crystal, space group, system, theory, result
CsRbBrI, P4/mmm, -2% uniaxial strain along [100], PBEsol, lattice constant c 7.205 Å; ρ_calc 3.657 g cm⁻³; average nearest-neighbor distance 3.602 Å; minimum first-shell coordination distance d_min of Cs 3.602 Å; maximum distance from Cs to its first-shell neighbors 3.662 Å; mean lateral strain ε_lat 0.734 %
PtTlPO6, "P312, #149", -, r²SCAN, heat of formation -1.3 eV/atom
VSnPtTe6, Cm, -, PBEsol, density of states within about 0.2 eV of the Fermi energy 0.658 states/eV per atom; spin polarization near E_F 24.53 %; largest atomic spin magnetic moment 1.349 μB
YbMnIn5, P4/mmm, -, MACE-MPA-0 (machine-learned potential), G_H 24.63 GPa; VRH Young's modulus 62.57 GPa; elastic stiffness coefficient c11 74.81 GPa; elastic stiffness coefficient c12 21.72 GPa; elastic stiffness coefficient c13 34.42 GPa; elastic stiffness coefficient c33 79.93 GPa